Computed values

We ran HSE06 on Al4Ga3ZnFe4 (Imm2) (remark: doubtful: it includes the strain energy of another functional's geometry) and found that its energy of mixing from FeGaAl and FeZnAl in the I4mm structure is 54.39 meV/atom.